Simulation summary

[DFT-PBEsol] hexagonal Gd₂O₃: density ρ = 8.691 g/cm3, mean nearest-neighbour distance = 2.297 angstrom, a-axis lattice constant = 3.702 angstrom, unit cell dimension c = 5.834 angstrom, average first-shell bond length around the Gd site = 2.316 angstrom; vs lab value: Gd2O3 (cubic, Ia-3): density 7.41 g/cm³
[HSE06@PBE] NaLiIr₂O₄ (P2/m), biaxial ε∥ = +1.2%, (010) plane: calculated Eg = 2.8 eV